[r2SCAN on HSE06 geometries] 2H-aluminum nitride, complex formed by an O-for-N substitution and an Y-for-Al substitution, charge 0, spin 1/2, about C1 symmetry, nucleus: Al with 3 N at 1.90 to 1.92 Å and 1 O at 2.01 Å, with the most spin (remark: this charge is never the stable one): aluminum-27 nuclear quadrupole coupling eQV_zz/h = 9.48 MHz, spin-up minus spin-down electron count in the atom's Voronoi cell = 0.247 electrons
[PBEsol on HSE06 geometries] α-alumina, complex formed by a Cl-for-O substitution and a Ga-for-Al substitution, charge +2, spin 1/2, about C1 symmetry, nucleus: Al with 6 O at 1.83 to 1.98 Å, 1.94 Å from the atom with the most spin (remark: the sign means little, as η is near 1): aluminum-27 nuclear quadrupole coupling eQV_zz/h = 2.12 MHz